Calculated properties

formula & space group & system & theory & remark & result \\
\hline
trigonal SrLaZn2Si2 & P-3m1 & - & r2SCAN & - & ΔHf -0.63 eV atom⁻¹ \\
rhombohedral InGa3BP5 & R3m & -1.5% equibiaxial strain in (11-20) & LDA & doubtful: the gap is so narrow that the bands may be crossed or inverted & theoretical lowest direct bandgap 0.131 eV \\